* InGaZnO<sub>4</sub> with an amorphous structure, O atom (bonded to 1 In, 1 Ga and 1 Zn; to 1 In, 1 Ga and 2 Zn without the defect; 2.64 Å from the defect) at an O vacancy (charge +2; the missing O was bonded to 2 Ga and 1 Zn; nearest metals Ga at 2.1 Å, Zn at 2.2 Å, Ga at 2.6 Å, Zn at 3.0 Å and In at 3.2 Å): DFT (r2SCAN) (remark: such values missed their lab check; a learned potential made the glass) quadrupole coupling C_Q of ¹⁷O 3.41 MHz, field-gradient asymmetry η 0.77